{"formula": "Cu2 Sn1 Zr1", "sg": "P63/mmc", "case": "neutral vacant Sn site, 32-site supercell, all Δμ = 0 relative to the elemental phases", "xc": "MACE-MPA-0 (machine-learned potential)", "formation energy [eV]": 1.86}
{"formula": "Y2NiAl8", "sg": "P4/mmm", "case": "neutral Al interstitial, 33-atom cell, from the pure elements", "xc": "LDA", "remark": "doubtful: it includes the strain energy of another functional's geometry", "formation energy [eV]": 0.93}
{"formula": "BaCoS2O8", "sg": "R-3", "case": "neutral Ba vacancy, 48-atom cell, from the pure elements", "xc": "r2SCAN+rVV10", "formation energy [eV]": 9.51}
{"formula": "Cu1 Ga1 Se4 Si1", "sg": "I-4", "case": "neutral vacant Cu site, 35-site supercell, all Δμ = 0 relative to the elemental phases", "xc": "LDA", "remark": "doubtful: it includes the strain energy of another functional's geometry", "formation energy [eV]": 1.05}
{"formula": "TiMnRhSn", "sg": "F-43m", "case": "neutral Sn vacancy, 32-atom cell, from the pure elements", "xc": "rev-vdW-DF2", "remark": "doubtful: it includes the strain energy of another functional's geometry", "formation energy [eV]": 3.77}
{"formula": "As4 La2 Mn1 Pt3", "sg": "P-4m2", "case": "neutral vacant Pt site (4-fold site), 30-site supercell, all Δμ = 0 relative to the elemental phases", "xc": "PET-OMat-S (machine-learned potential)", "remark": "not the ground state", "formation energy [eV]": 1.23}
{"formula": "Au7 In2 Mn1 Sb2", "sg": "I4/mmm", "case": "neutral Sb antisite on the In site, 24-site supercell, all Δμ = 0 relative to the elemental phases", "xc": "WC", "remark": "not the ground state; doubtful: it includes the strain energy of another functional's geometry", "formation energy [eV]": 0.34}
{"formula": "Hf1 N5 Nb1 Zr3", "sg": "I4mm", "case": "neutral Hf antisite on the Zr site (site 2 of 3), 50-site supercell, all Δμ = 0 relative to the elemental phases", "xc": "r2SCAN+SOC", "remark": "doubtful: it includes the strain energy of another functional's geometry", "formation energy [eV]": 0.06}
{"formula": "Fe1 Mn1 O6 Sr2", "sg": "P4/mmm", "case": "neutral interstitial B atom, 40-site supercell, all Δμ = 0 relative to the elemental phases", "xc": "GGA-PBEsol", "formation energy [eV]": -1.45}
{"formula": "Ge9 Si2 Sn1", "sg": "Cm", "case": "neutral vacant Ge site (site 5 of 9), 36-site supercell, all Δμ = 0 relative to the elemental phases", "xc": "HSE06", "remark": "doubtful: it includes the strain energy of another functional's geometry", "formation energy [eV]": 3.35}
{"formula": "Al3 As7 Ga4", "sg": "Imm2", "case": "neutral vacant Ga site (site 2 of 4), 28-site supercell, all Δμ = 0 relative to the elemental phases", "xc": "PET-OMat-S (machine-learned potential)", "formation energy [eV]": 3.20}
{"formula": "PdZrWSe6", "case": "neutral W-on-Se antisite (site 3 of 6) in a sheet, 27-atom cell, from the pure elements", "xc": "GGA-PBEsol", "formation energy [eV]": 3.07}
{"formula": "Nb1 S2 Se2 W1", "sg": "P3m1", "case": "neutral native W interstitial, 48-site supercell, all Δμ = 0 relative to the elemental phases", "xc": "HSE06", "remark": "doubtful: it includes the strain energy of another functional's geometry", "formation energy [eV]": 5.55}
{"formula": "Sr4 Zn1", "sg": "Pm-3m", "case": "neutral vacant Zn site, in the strontium-rich limit, using a cell of 35 atoms", "xc": "BEEF-vdW", "remark": "doubtful: it includes the strain energy of another functional's geometry", "formation energy [eV]": -0.02}
{"formula": "Ga3 Mg1 Sn4 Sr2", "sg": "P-4m2", "case": "neutral vacant Sn site (site 3 of 3), 30-site supercell, all Δμ = 0 relative to the elemental phases", "xc": "r²SCAN", "remark": "doubtful: a label or description may not fit the structure that was computed", "formation energy [eV]": 0.68}
{"formula": "Co1 Ni1 P4 W2", "sg": "P-3m1", "case": "neutral vacant W site, 32-site supercell, all Δμ = 0 relative to the elemental phases", "xc": "HSE06", "remark": "doubtful: it includes the strain energy of another functional's geometry", "formation energy [eV]": 2.82}